Crystal & Symmetry & Case & Theory & Result \\
\hline
wurtzite AlN & P63mc & S on N's site next to Zn on Al's site, charge +1, spin 1/2, about Cs symmetry, nucleus: Zn with 3 N at 1.91 to 2.14 Å and 1 S at 2.23 Å, part of the defect, 2.14 Å from the atom with the most spin & hybrid DFT (HSE06) & spin-up minus spin-down electron count in the atom's Voronoi cell 0.050 electrons; s-orbital spin population in the atom's PAW sphere -0.011 electrons; p contribution to the site's PAW-sphere spin magnetisation 0.023 electrons; d-projected spin magnetization within the atom's PAW sphere 0.041 electrons \\
cubic GaAs & - & Fe interstitial, charge +2, spin 2, about C3v symmetry, nucleus: Ga with 4 As at 2.43 to 2.52 Å and 1 Fe at 3.00 Å, 3.0 Å from the atom with the most spin, mean of 3 alike & r²SCAN on HSE06 geometries & spin-up minus spin-down electron count in the atom's Voronoi cell -0.004 electrons \\
beta-Si$_3$N$_4$ & - & Rh interstitial, charge +2, spin 1/2, about Ci symmetry, nucleus: Si with 4 N at 1.72 to 1.76 Å, 3.5 Å from the atom with the most spin, mean of 2 alike & r²SCAN on HSE06 geometries & spin-up minus spin-down electron count in the atom's Voronoi cell 0.002 electrons \\
monoclinic ZrO2 & P21/c & Mn on Zr's site, charge -2, spin 5/2, about C1 symmetry, nucleus: Zr with 7 O at 1.97 to 2.33 Å, 3.85 Å from the atom with the most spin & DD-PBE0 on HSE06 geometries & spin-up minus spin-down electron count in the atom's Voronoi cell 0.011 electrons \\
MgO & Fm$\bar{3}$m & B incorporated on the Mg sublattice paired with F incorporated on the O sublattice, charge +1, spin 1/2, about Cs symmetry, nucleus: F with 5 Mg at 2.00 to 2.20 Å, part of the defect, 2.75 Å from the atom with the most spin & r²SCAN on HSE06 geometries & spin-up minus spin-down electron count in the atom's Voronoi cell 0.045 electrons \\
Si$_2$N$_2$O & Cmc2$_1$ & C incorporated on the N sublattice paired with a N antisite on the O site, charge -1, spin 1/2, about C1 symmetry, nucleus: Si with 1 O at 1.63 Å, 2 N at 1.73 Å and 1 C at 1.79 Å, 1.79 Å from the atom with the most spin & hybrid DFT (HSE06) & spin-up minus spin-down electron count in the atom's Voronoi cell 0.020 electrons; s-orbital spin population in the atom's PAW sphere -0.004 electrons; p contribution to the site's PAW-sphere spin magnetisation -0.004 electrons; d-projected spin magnetization within the atom's PAW sphere 0.010 electrons \\
rutile GeO$_2$ & P4$_2$/mnm & Hg incorporated on the Ge sublattice, charge +1, spin 1/2, about D2h symmetry, nucleus: Hg with 6 O at 2.00 to 2.08 Å, part of the defect and with the most spin & hybrid DFT (HSE06) & spin-up minus spin-down electron count in the atom's Voronoi cell 0.234 electrons; s-orbital spin population in the atom's PAW sphere -0.015 electrons; p contribution to the site's PAW-sphere spin magnetisation -0.020 electrons; d-projected spin magnetization within the atom's PAW sphere 0.256 electrons \\
4H-SiC & - & Cl incorporated on the C sublattice paired with a Si antisite on the C site, 4H polytype, charge +2, spin 1/2, on the hexagonal site of C and the quasi-cubic site of C, about Cs symmetry, nucleus: Si with 4 Si at 2.13 to 2.17 Å, part of the defect, 3.41 Å from the atom with the most spin & hybrid DFT (HSE06) & spin-up minus spin-down electron count in the atom's Voronoi cell 0.000 electrons \\